Simulation summary

PBE+D4 run on 3C-SiC [F-43m], +1.5% biaxial strain in the (110) plane finished: strain energy Es = 7.969 meV per atom, mean biaxial stress (tension positive) = 8.080 GPa
r2SCAN run on Ti2HfCN2 [P3m1] finished: V/N = 10 A^3/atom
PBE run on rock-salt EuTe [Fm-3m] finished: unit cell dimension a = 6.518 angstrom, density ρ = 6.706 g cm⁻³, mean NN distance = 3.259 angstrom; vs experiment: a = 6.6 Å (NaCl type, 298 K), density 6.48 g/cm³
PBE+D3(BJ) run on ordered W0.75Mo0.25Se2 [Pmm2], uniaxially strained by +3% along [010] finished: longest W bond length in the first coordination shell = 2.538 angstrom, average transverse strain = -0.126 %
PBE run on tetragonal chromium monoboride finished: density of states N(E) averaged over approximately EF ± 0.2 eV = 0.514 states/eV per atom
rev-vdW-DF2 run on ZnSnS2 [P-6m2] finished: density ρ = 3.738 g cm⁻³, mean NN distance = 2.437 angstrom, unit cell dimension a = 3.842 angstrom, c lattice constant = 17.25 angstrom, average of the 3 shortest interatomic distances from the Zn site = 2.237 angstrom
SevenNet-l3i5 (machine-learned potential) run on AlGa3PAs3 [Pm] finished: V/N = 23 A^3/atom
SCAN run on ordered NaBr0.75Cl0.25 [Pm-3m], biaxial ε∥ = +1%, (001) plane finished: directionally averaged hole effective mass (harmonic mean) = 1.085 mₑ, strain energy Es = 0.114 meV per atom, mean biaxial stress (tension positive) = 0.337 GPa